Calculated properties

(HfO₂)₀.₅₀₇(Nb₂O₅)₀.₂₀₄(Y₂O₃)₀.₂₀₄(SiO₂)₀.₀₈₅ glass / r2SCAN+rVV10 (remark: a learned potential made the glass; this method failed its lab check; its conductivities tend to be low) / κ_AF at 300 K 0.819 W/mK / 300 K thermal diffusivity 0.337 mm²/s
Ge₄₃As₉Te₂₅Se₂₃ glass / r2SCAN+rVV10 (remark: a learned potential made the glass) / vibrational specific heat (harmonic, T = 100 K) 0.205 kJ/(kg K) / vibrational specific heat (harmonic, T = 150 K) 0.241 kJ/(kg K) / vibrational specific heat (harmonic, T = 200 K) 0.257 kJ/(kg K) / vibrational specific heat (harmonic, T = 250 K) 0.266 kJ/(kg K) / vibrational specific heat (harmonic, T = 300 K) 0.271 kJ/(kg K) / vibrational specific heat (harmonic, T = 400 K) 0.276 kJ/(kg K)
amorphous Si85Al15 oxide / a learned potential / ρ 2.246 g/cm³ / number density 67.368 atoms/nm³ / average cation CN 4.010
Ga₁₈As₂₂S₆₀ glass / r2SCAN+rVV10 (remark: a learned potential made the glass) / vibrational specific heat (harmonic, T = 100 K) 0.278 kJ/(kg K) / vibrational specific heat (harmonic, T = 150 K) 0.364 kJ/(kg K) / vibrational specific heat (harmonic, T = 200 K) 0.415 kJ/(kg K) / vibrational specific heat (harmonic, T = 250 K) 0.446 kJ/(kg K) / vibrational specific heat (harmonic, T = 300 K) 0.465 kJ/(kg K) / vibrational specific heat (harmonic, T = 400 K) 0.486 kJ/(kg K)
(ZnO)₀.₇₈(HfO₂)₀.₂₂ glass / r2SCAN (remark: a learned potential made the glass) / static relative permittivity ε_r 15.806
C₄₅H₄₅B₁₀ glass (mass density 2.194 g cm⁻³) / r2SCAN+rVV10 (remark: a learned potential made the glass; the glass is under strong stress) / hydrostatic pressure 22.9 GPa
(TiO₂)₀.₉₅₈(La₂O₃)₀.₀₄₂ glass / r2SCAN+rVV10 (remark: a learned potential made the glass) / electronic dielectric constant 5.46 / total static dielectric constant 33.1
amorphous Hf51Sc32La17 oxide / r2SCAN with HSE06's shift (remark: a learned potential made the glass) / calculated Tauc gap energy E_T 5.398 eV / index of refraction at 633 nm 2.085
Ge₃₂As₇Se₆₁ glass / r2SCAN+rVV10 (remark: a learned potential made the glass) / electronic dielectric constant 7.16 / total static dielectric constant 10.9
(In₂O₃)₀.₂₅₈(SnO₂)₀.₄₀₃(ZnO)₀.₃₄ glass / r2SCAN+rVV10 (remark: a learned potential made the glass) / vibrational specific heat (harmonic, T = 100 K) 0.174 kJ/(kg K) / vibrational specific heat (harmonic, T = 150 K) 0.252 kJ/(kg K) / vibrational specific heat (harmonic, T = 200 K) 0.313 kJ/(kg K) / vibrational specific heat (harmonic, T = 250 K) 0.357 kJ/(kg K) / vibrational specific heat (harmonic, T = 300 K) 0.388 kJ/(kg K) / vibrational specific heat (harmonic, T = 400 K) 0.427 kJ/(kg K)
(SnO₂)₀.₅₃₄(ZnO)₀.₃₀₄(ZrO₂)₀.₁₁₅(In₂O₃)₀.₀₄₇ glass / r2SCAN+rVV10 (remark: a learned potential made the glass; this method failed its lab check; its conductivities tend to be low) / thermal conductivity at 100 K from Allen-Feldman theory 0.455 W/mK / thermal conductivity at 150 K from Allen-Feldman theory 0.610 W/mK / thermal conductivity at 200 K from Allen-Feldman theory 0.717 W/mK / thermal conductivity at 250 K from Allen-Feldman theory 0.792 W/mK / thermal conductivity at 400 K from Allen-Feldman theory 0.908 W/mK / thermal conductivity at 500 K from Allen-Feldman theory 0.943 W/mK
amorphous Sn52In48 oxide / r2SCAN+rVV10 (remark: a learned potential made the glass) / ρ 6.696 g/cm³ / Young's modulus (Y) 123.389 GPa / mean coordination of the cations 5.827 / average bond length d_avg 2.110 Å / energy of formation ΔE_f -1.778 eV atom⁻¹
amorphous Ti50Zr50 / r2SCAN (remark: a learned potential made the glass) / ρ 5.68 g/cm³
(Nb₂O₅)₀.₄₄₉(TiO₂)₀.₃₃₃(ZrO₂)₀.₂₁₇ glass / r2SCAN+rVV10 (remark: a learned potential made the glass; this method failed its lab check; its conductivities tend to be low) / thermal conductivity at 600 K from Allen-Feldman theory 1.04 W/mK
amorphous Sn66W18Ge16 oxide / r2SCAN+rVV10 (remark: a learned potential made the glass) / ρ 5.96 g/cm³
(SiO₂)₀.₆₈(ZnO)₀.₃₂ glass / r2SCAN+rVV10 (remark: a learned potential made the glass) / κ_min (Cahill-Pohl, 300 K) 0.93 W/mK / high-T Cahill-Watson-Pohl minimum thermal conductivity 1.0 W/mK / longitudinal sound speed c_L 4.90 km/s / transverse sound speed c_T 2.93 km/s